Computed values

Ru₄PbSi₃ (space group R3, no. 146), in the Ru₄GeSi₃ lattice; DFT (PBEsol); mean distance to the nearest neighbour 2.394 Å; mean distance from the Pb site to its 13 nearest neighbours 2.758 Å
SrHfO3 (space group Imma), +1% uniaxial strain along [100], other dimensions held; DFT (PBEsol); mean distance to the nearest neighbour 2.159 Å; shortest distance from Sr to its first shell of neighbours 2.503 Å; longest distance from Sr to its first shell of neighbours 2.626 Å